First-principles data

According to rev-vdW-DF2, Zr4N4BrClI2 in Fmm2 has a Zr2N2BrI–Zr2N2ClI mixing energy (Pmm2 endmembers as reference) of 0.111 meV per atom.